Compound  System  Method  Remark  Harmonic free energy of adsorption at 10 Pa (200 °C) [eV]  Harmonic free energy of adsorption at 10 Pa (300 °C) [eV]  Harmonic free energy of adsorption at 10 Pa (400 °C) [eV]
SiCl2I2 adsorbed on Si-terminated tetragonal WSi2(112)  -  rev-vdW-DF2  this method missed its lab check on binding energies; an adsorbate has partly split  -0.45  -0.21  0.03
cyclo[C(CH2)CHCHCHCH] adsorbed on Ir(111)  -  RPBE//rev-vdW-DF2  the same calculation in rev-vdW-DF2 missed its lab check on binding energies  -0.47  -0.17  0.13
SiCl₃N(CH₃)₂ on the Si-terminated (021) facet of TiSi₂ in the C49 structure (axis convention a < c < b)  -  rev-vdW-DF2  this method missed its lab check on binding energies  0.68  0.95  1.22
cyclo[CH₂CH₂CH₂CH₂CH₂CH₂CH₂CH₂] adsorbed on θ-phase CuAl₂(001) with Al termination  -  optB88-vdW//rev-vdW-DF2  the same calculation in rev-vdW-DF2 missed its lab check on binding energies  0.55  0.80  1.04
MoOI₂(ads) on Mo(111)  -  rev-vdW-DF2  this method missed its lab check on binding energies; a bond is so stretched that an adsorbate may be little more than its pieces  -5.83  -5.52  -5.22
CH₃OH(ads) on Rh(111)  -  rev-vdW-DF2  this method missed its lab check on binding energies  0.52  0.75  0.97
MoOI₄ on Si-terminated hexagonal MoSi₂(101̄1)  -  optB88-vdW//rev-vdW-DF2  the same calculation in rev-vdW-DF2 missed its lab check on binding energies  -2.30  -2.00  -1.70
Al/Sc-terminated Al₃Sc(111) with adsorbed Al(CH₃)₂Cl  -  r2SCAN+rVV10//rev-vdW-DF2  the same calculation in rev-vdW-DF2 missed its lab check on binding energies; some starts fell apart, so it may be short-lived  -0.17  0.09  0.35
CH₃CH(CH₃)CH(CH₃)CH₃(ads) on Ru(0001)  -  rev-vdW-DF2  this method missed its lab check on binding energies  0.44  0.68  0.92
AlH₂(CH₃) on the Al-terminated (110) surface of Al₃Ta  -  RPBE//rev-vdW-DF2  the same calculation in rev-vdW-DF2 missed its lab check on binding energies  -0.34  -0.07  0.19
SiH₃F on the Si-terminated (110) surface of Mo₅Si₃  -  r2SCAN+rVV10//rev-vdW-DF2  the same calculation in rev-vdW-DF2 missed its lab check on binding energies  -0.21  0.04  0.28
AlI(ads) on Cu(111)  -  RPBE//rev-vdW-DF2  the same calculation in rev-vdW-DF2 missed its lab check on binding energies  -0.59  -0.35  -0.11
SiCl₃I on the Si-terminated (110) surface of Mo₃Si  -  r2SCAN+rVV10//rev-vdW-DF2  the same calculation in rev-vdW-DF2 missed its lab check on binding energies; an adsorbed state has a lower form, perhaps behind a barrier  0.54  0.79  1.04
iPr-dad adsorbed on Ni/Si-terminated NiSi(111)  iPr-dad: 1,4-diisopropyl-1,4-diazabutadiene  r2SCAN+rVV10//rev-vdW-DF2  the same calculation in rev-vdW-DF2 missed its lab check on binding energies; the surface itself rearranges  -2.36  -2.02  -1.69
SiCl3N(C(CH3)(NCH3))(CH3) adsorbed on Ru/Si-terminated CsCl-type RuSi(110)  -  r2SCAN+rVV10//rev-vdW-DF2  the same calculation in rev-vdW-DF2 missed its lab check on binding energies; an adsorbed state has a lower form, perhaps behind a barrier; a lower, chelated state may have been missed  0.70  1.01  1.31
SiH3N(CH3)2 adsorbed on W(110)  -  rev-vdW-DF2  this method missed its lab check on binding energies  -1.83  -1.52  -1.22